{"compound": "VAlB4", "space_group": "Pmmm", "method": "MACE-MPA-0 (machine-learned potential)", "formation energy [eV per atom]": -0.4}
{"compound": "Ca2N", "space_group": "R-3m", "method": "r²SCAN", "remark": "doubtful: it includes the strain energy of another functional's geometry", "formation energy [eV per atom]": -0.9}
{"compound": "Fe2Co4InSb", "space_group": "R-3m", "method": "MACE-MPA-0 (machine-learned potential)", "formation energy [eV per atom]": 0.0}
{"compound": "CO2", "space_group": "P3221", "method": "GGA-PBE", "remark": "doubtful: it includes the strain energy of another functional's geometry", "formation energy [eV per atom]": -0.7}
{"compound": "HfZrN2", "space_group": "P3m1", "method": "PET-MAD-S 1.6 (machine-learned potential)", "formation energy [eV per atom]": -2.0}
{"compound": "CuGaTe2", "space_group": "P4/mmm", "method": "GGA-PBE", "formation energy [eV per atom]": 0.0, "experiment": "CuGaTe2 (I-42d): formation enthalpy = -0.4358 eV/atom"}
{"compound": "Ba3Sn2O7", "space_group": "I4/mmm", "method": "GGA-PBEsol", "formation energy [eV per atom]": -2.4}
{"compound": "Fe3C2Ge", "space_group": "P6_3/mmc", "method": "PET-OMat-S (machine-learned potential)", "formation energy [eV per atom]": 0.2}
{"compound": "Mg5S2Se3", "space_group": "I-4m2", "method": "r²SCAN", "remark": "doubtful: it includes the strain energy of another functional's geometry", "formation energy [eV per atom]": -1.5}
{"compound": "La4C2N5", "space_group": "C2/m", "method": "GGA-PBEsol", "formation energy [eV per atom]": -1.2}
{"compound": "In5P4As", "space_group": "I-4m2", "method": "WC", "formation energy [eV per atom]": -0.2}
{"compound": "Ge4SSe3", "space_group": "Pm", "method": "LDA", "remark": "doubtful: it includes the strain energy of another functional's geometry", "formation energy [eV per atom]": -0.2}
{"compound": "SrCaRu2O6", "space_group": "P4/mmm", "method": "GGA-PBEsol", "formation energy [eV per atom]": -1.8}
{"compound": "BaGa2H2", "space_group": "P-3m1", "method": "optB88-vdW", "remark": "doubtful: it includes the strain energy of another functional's geometry", "formation energy [eV per atom]": -0.5}
{"compound": "WMoS2Te2", "space_group": "P-6m2", "method": "rVV10", "formation energy [eV per atom]": -0.4}
{"compound": "MgGeN2", "space_group": "P3m1", "method": "PET-MAD-S 1.6 (machine-learned potential)", "formation energy [eV per atom]": -0.5}